Computed values

According to rev-vdW-DF2, CH2CCHCH adsorbed on Ru(10-15) has a minimum adsorbate–surface C–Ru distance of 2.08 Å, a longest carbon-hydrogen bond length in the adsorbate of 1.12 Å and a longest carbon-carbon bond length in the adsorbate of 1.46 Å.